Formula; System; Method; Remark; Ionization potential [eV]
TiSSe; sheet, on the lattice of HfSSe; LDA; doubtful; 5.67
InSb3Te6; sheet; PBEsol; doubtful; 4.92
InSbTe₂Se; two-dimensional (2D) nanosheet; r2SCAN; doubtful; 5.62
WSeTe; sheet; r2SCAN; doubtful; 4.75
Ba₃SnO₄; two-dimensional (2D) nanosheet, on the lattice of Sr3SnO4; SCAN; doubtful; 2.94
MoSSe; two-dimensional (2D) nanosheet; MS2; doubtful; 5.44
SnSe (tin selenide); two-dimensional (2D) nanosheet; WC; doubtful; 4.40
CdBrI; two-dimensional (2D) nanosheet, +1.6% biaxial strain in its plane; PBE; doubtful; 6.75
BN (boron nitride); two-dimensional (2D) nanosheet, +0.8% biaxial strain in its plane; HSE06; -; 6.59
WS₂ (tungsten disulfide); two-dimensional (2D) nanosheet, -0.5% uniaxial strain along a shortest lattice vector; r2SCAN; -; 5.93
CrSiTe3; sheet; MS2; -; 5.11
MnCl₂ (manganese(II) chloride); two-dimensional (2D) nanosheet; WC; -; 6.15